Si on C's site near the interface of SiO2 on the polar faces of 4H-SiC, 0.4 Å into the 4H-SiC from interface 2, the C face, (000-1), of 4H-SiC against SiO2, at a site bonded to 4 Si; HISS (remark: one site in one model; the same calculation in HSE06 missed its lab check); defect level (+1/0) above E_V of 4H-SiC 0.48 eV